{"formula": "NiSi2", "sg": "Fm-3m", "xc": "DFT (PBE)", "formation enthalpy [eV per atom]": -0.35, "experiment": "formation enthalpy -87 kJ/mol"}
{"formula": "W4Te3Se5", "case": "free-standing 2D crystal", "xc": "DFT (PBEsol)", "formation enthalpy [eV per atom]": -0.37}
{"formula": "monoclinic Sb3GaSe4Te2", "sg": "#8", "case": "free-standing 2D crystal, 1-layer slab", "xc": "r²SCAN+D3(BJ)", "formation enthalpy [eV per atom]": -0.20}
{"formula": "Nb2SnPtS8", "case": "free-standing 2D crystal", "xc": "PET-OMAD-S (machine-learned potential)", "formation enthalpy [eV per atom]": -0.64}
{"formula": "trigonal Ti3SnSe8", "sg": "#164", "case": "free-standing 2D crystal, 1-layer slab", "xc": "PBE+D3(BJ)", "formation enthalpy [eV per atom]": -0.76}
{"formula": "rhombohedral Sn3SSe5", "sg": "#146", "xc": "r2SCAN meta-GGA", "remark": "doubtful: it includes the strain energy of another functional's geometry", "formation enthalpy [eV per atom]": -0.43}
{"formula": "orthorhombic PtNiGeSi", "sg": "#31", "xc": "PET-OMat-S (machine-learned potential)", "formation enthalpy [eV per atom]": -0.46}
{"formula": "trigonal HfZrN2", "sg": "#164", "xc": "DFT-LDA", "remark": "doubtful: it includes the strain energy of another functional's geometry", "formation enthalpy [eV per atom]": -2.17}
{"formula": "Ca2Pd3AuSi4", "sg": "C222", "xc": "PET-MAD-S 1.6 (machine-learned potential)", "formation enthalpy [eV per atom]": -0.75}
{"formula": "Ta3MoSe5S3", "case": "free-standing 2D crystal", "xc": "PET-OMat-S (machine-learned potential)", "formation enthalpy [eV per atom]": -0.87}
{"formula": "monoclinic In2Ga2S3Te", "sg": "#8", "case": "free-standing 2D crystal, 1-layer slab", "xc": "PET-OMAD-S+D3(BJ) (machine-learned potential)", "formation enthalpy [eV per atom]": -0.43}
{"formula": "tetragonal HfZr3O8", "sg": "#121", "xc": "DFT (PBEsol)", "formation enthalpy [eV per atom]": -3.57}
{"formula": "orthorhombic PdSeS", "sg": "#29", "xc": "DFT (PBE)", "remark": "doubtful: it includes the strain energy of another functional's geometry", "formation enthalpy [eV per atom]": -0.24}
{"formula": "TaNbW2", "sg": "C2/c", "xc": "DFT-LDA", "remark": "doubtful: it includes the strain energy of another functional's geometry", "formation enthalpy [eV per atom]": -0.04}
{"formula": "trigonal SnSi3", "sg": "#143", "xc": "r2SCAN meta-GGA", "remark": "doubtful: it includes the strain energy of another functional's geometry", "formation enthalpy [eV per atom]": 0.10}
{"formula": "orthorhombic Al2In2AsSb3", "sg": "#35", "xc": "PET-OMAD-S+D3(BJ) (machine-learned potential)", "formation enthalpy [eV per atom]": -0.05}
{"formula": "monoclinic CdHgZn2Se2S2", "sg": "#6", "xc": "DFT (PBEsol)", "formation enthalpy [eV per atom]": -0.54}
{"formula": "monoclinic MgPb4SnS6", "sg": "#10", "xc": "PET-OMAD-S (machine-learned potential)", "formation enthalpy [eV per atom]": -0.67}
{"formula": "Hg2SeTe", "sg": "P3m1", "xc": "PET-OMat-S (machine-learned potential)", "formation enthalpy [eV per atom]": -0.16}
{"formula": "Y3ScIn4O12", "sg": "R3", "xc": "SevenNet-0 (machine-learned potential)", "formation enthalpy [eV per atom]": -2.56}
{"formula": "orthorhombic PtAgCu2", "sg": "#25", "xc": "r2SCAN meta-GGA", "formation enthalpy [eV per atom]": -0.02}
{"formula": "211 MAX phase Ti2AlC", "xc": "DFT (PBEsol)", "remark": "doubtful: it includes the strain energy of another functional's geometry", "formation enthalpy [eV per atom]": -0.79}
{"formula": "MnP-type ZrTe", "xc": "PET-MAD-S 1.6 (machine-learned potential)", "formation enthalpy [eV per atom]": -1.05}
{"formula": "GaAlPSb", "sg": "R3m", "xc": "DFT-LDA", "remark": "doubtful: it includes the strain energy of another functional's geometry", "formation enthalpy [eV per atom]": -0.26}
{"formula": "hexagonal Ti3Co3GeSi2", "sg": "#189", "xc": "r2SCAN meta-GGA", "remark": "doubtful: it includes the strain energy of another functional's geometry", "formation enthalpy [eV per atom]": -0.65}
{"formula": "Sn2GeSi21", "sg": "Cmm2", "xc": "DFT (PBE)", "formation enthalpy [eV per atom]": 0.14}
{"formula": "hexagonal K3Mo2O7I", "sg": "#194", "xc": "WC", "remark": "doubtful: it includes the strain energy of another functional's geometry", "formation enthalpy [eV per atom]": -2.00}
{"formula": "monoclinic ScInTa2O8", "sg": "#8", "xc": "MACE-MPA-0 (machine-learned potential)", "formation enthalpy [eV per atom]": -2.81}
{"formula": "tetragonal SrCu2Sb2", "sg": "#129", "xc": "optB88-vdW", "remark": "doubtful: it includes the strain energy of another functional's geometry", "formation enthalpy [eV per atom]": -0.41}
{"formula": "monoclinic ZnGeO3", "sg": "#12", "xc": "DFT (PBE)", "formation enthalpy [eV per atom]": -1.46}
{"formula": "monoclinic MgCd4STe4", "sg": "#8", "xc": "DFT (PBE)", "formation enthalpy [eV per atom]": -0.57}
{"formula": "Ta3CrTe3Se5", "case": "sheet", "xc": "MACE-MPA-0 (machine-learned potential)", "formation enthalpy [eV per atom]": -0.57}